Calculated properties

Compound; Space group; Theory; Voigt–Reuss–Hill shear modulus [GPa]; VRH-averaged elastic modulus E [GPa]; C11 [GPa]; C12 [GPa]; C13 [GPa]; C33 [GPa]
TiVN2; P4/mmm; PET-OMat-S (machine-learned potential); 156.1; 395.2; 483.2; 223.9; 143.7; 545.9